Calculated properties

1. gaseous Pt(OH)(acac), name: (acetylacetonato)(hydroxo)platinum: ωB97M-V//ωB97X-D3(BJ) contribution of platinum 5d atomic orbitals to the molecular orbital that loses an electron on vertical ionization 52 %, contribution of oxygen 2p atomic orbitals to the molecular orbital that loses an electron on vertical ionization 37 %, contribution of platinum 6s atomic orbitals to the molecular orbital that loses an electron on vertical ionization 7 %, hole-orbital RMS radius (vertical ionisation) 1.6 angstrom